First-principles data

crystal & case & theory & remark & result \\
\hline
Ga dangling bond back-bonded to three N atoms near the HfO2/GaN(0001) interface & 0.7 Å into the GaN from interface 1, the Ga face, (0001), of GaN against HfO2, total charge 0, reaction: Ga• + H2O → Ga-OH + H & HISS & one path at one site in one model; the released atom ends up bonded, not free; a doubtful saddle; no saddle lies above both ends; more than one step, with one saddle converged; not checked against measurements & ΔE_TS vs. DB⁰ + H2O(g) 0.43 eV \\
the reaction Si3H8* → SiH3SiHSiH3* + H* on Si-terminated CoSi2(111) precovered with 1.3 iPr-amd per nm² & 1.49 nm² cell, iPr-amd: N,N'-diisopropylacetamidinate & harmonic transition-state theory on rev-vdW-DF2 & this method missed its lab check on clean surfaces' barriers & log10 of the rate constant of the forward reaction in s⁻¹ at 200 °C 5.4; log10 of the rate constant of the forward reaction in s⁻¹ at 300 °C 6.5; log10 of the rate constant of the forward reaction in s⁻¹ at 400 °C 7.2; log10 of the reactive sticking coefficient at 300 °C, neglecting site blocking by the layer -6.9 \\
InP (indium phosphide) & P-on-In antisite defect complexed with Se at the P position (P_{In}–Se_{P}), most favourable atomic arrangement for each defect charge & HSE06 & - & Ω_rel for q = +1 with E_F at the valence-band maximum -0.4 Å^3; relaxation volume (charge state +1, electron reservoir at the CBM) 13.8 Å^3; gradient of formation energy against tensile biaxial strain, (001) plane, charge +1, p-type limit (E_F at VBM) 2 meV/%; strain derivative of the defect formation energy for uniaxial stress along [110] (tensile strain positive), charge state +1, E_F at the VBM, minimum over defect orientations -57 meV/%; upper limit over orientations of the formation energy vs. tensile strain slope, uniaxial stress along [110], charge +1, Fermi energy at the valence band edge 59 meV/% \\
monoclinic gallium oxide & Ca at the Ga position complexed with Ge at the Ga position (Ca_{Ga}–Ge_{Ga}), net charge +1, electron spin 1/2, host Ga sites with 4 bonds to O averaging 1.84 Å and 6 averaging 2.00 Å, symmetry close to C1 & r2SCAN on HSE06 geometries & - & summed spin population Σρ(Ca) 0.00 electrons; summed spin population Σρ(Ga) -0.02 electrons; summed spin population Σρ(Ge) 0.00 electrons; summed spin population Σρ(O) 1.02 electrons \\
initially bare amorphous Al2O3, after replacing 0.9 O per nm² by 2 Br each & 1.11 nm² cell & HSE06//r2SCAN+rVV10 & a rebuilt layer, which a real surface needn't reach; one patch of a glass that a learned potential made & change in vacuum level on surface modification, aligned to the potential in the slab interior 0.65 eV \\
Si-Si oxidation in the Si(SiH3)(OH)2-SiH3 silicon cluster model by H2O2(aq) & microsolvated by 4 additional H2O, c(etchant) = 1 mol/L, oxidation in multiple steps & r2SCAN-D4/SMD//B3LYP-D4 & this method missed its lab check; in ωB97M-V/SMD it lies below a neighboring minimum, so is no barrier from that side & free energy of TS1 (Si–O formation with H transfer) relative to the isolated reactants at 25 °C 52.2 kJ mol⁻¹ \\
GaN (gallium nitride) & Zn at the Ga position complexed with Zn at the Ga position (Zn_{Ga}–Zn_{Ga}), charge 0, spin 1, about Cs symmetry, nucleus: Ga with 4 N at 1.92 to 1.96 Å, 3.83 Å from the atom with the most spin & HSE06 & probably depends on the cell's size & ⁶⁹Ga quadrupole coupling constant -10.7 MHz; η_Q 0.72; net spin within the atom's Voronoi cell -0.004 electrons; atomic s spin population ρ_s (PAW sphere) -0.004 electrons; p-projected spin magnetization within the atom's PAW sphere -0.004 electrons; d-orbital spin population in the atom's PAW sphere 0.008 electrons \\
a 3-atom In cluster on bare C54-TiSi2(001) & lowest form found, unreacted with the surface & r2SCAN+rVV10 & this method missed its lab check; rests on an intact structure that is metastable against reacting with the surface; the thin slab distorts; the surface is metastable, as it has a lower form & energy gain per atom on clustering of isolated adatoms (positive if clustering is favourable) 0.20 eV; binding energy of one atom to the rest of the adsorbed cluster, relative to an isolated adatom (positive if bound) 0.10 eV; cohesive energy per atom of the adsorbed cluster, including its bonding to the surface, vs. free atoms (positive = bound) 2.76 eV \\